{"formula": "β-Ga2O3 (C2/m) with Te on 4.17% of the Ga sites (1.6×10²¹ cm⁻³)", "case": "periodic array of neutral dopants, site beside 6 O, at the undoped r2SCAN lattice, site symmetry m, no spin-orbit coupling", "xc": "LAK on r2SCAN geometries", "remark": "not checked against measurements; another form is close in energy, and other methods may prefer it", "magnetic moment per dopant [μB]": 1, "magnetic moment on Te [μB]": 0.50, "magnetic moment on Te's neighbors [μB]": 0.27}
{"formula": "amorphous In-Ga-Zn oxide (In:Ga:Zn = 3:2:1)", "case": "O atom (bonded to 2 In, 1 Ga and 1 Zn at 2.01 to 2.19 Å), defect-free, quenched sample 5", "xc": "HSE06 on r2SCAN geometries", "remark": "such values missed their lab check; a learned potential made the glass", "quadrupole coupling C_Q of ¹⁷O [MHz]": -2.88}
{"formula": "a-InZnO (In:Zn = 5:1)", "case": "In atom (neighbours O at 2.13, 2.17, 2.19, 2.20 and 2.37 Å; H at 1.91 Å; nearest metal Zn at 2.75 Å; 1.91 Å from the defect) at interstitial H (charge -1; as H on metal; nearest metals In at 1.9 Å, In at 1.9 Å, In at 3.2 Å, In at 3.2 Å and In at 3.5 Å)", "xc": "DFT (r2SCAN)", "remark": "such values missed their lab check, which had only other elements; a learned potential made the glass; usually not the lowest form at this charge; includes a lasting rearrangement of the glass", "quadrupole coupling C_Q of ¹¹⁵In [MHz]": 193, "field-gradient asymmetry η": 0.70}
{"formula": "the gas-phase protolysis WO(NH2)3F + NH3 → WO(NH2)4 + HF", "xc": "ωB97M-V//ωB97X-D3(BJ)", "remark": "this method missed its lab check on activation energies; the saddle lies below the separated products", "activation enthalpy at 298 K (from separated reactants, singlet path) [kJ/mol]": 77.3}